According to PBEsol barriers and modes in the five-frequency model, Sb in Cu at 355 °C has a decimal logarithm of the solute diffusion coefficient in square centimetres per second of -15.80.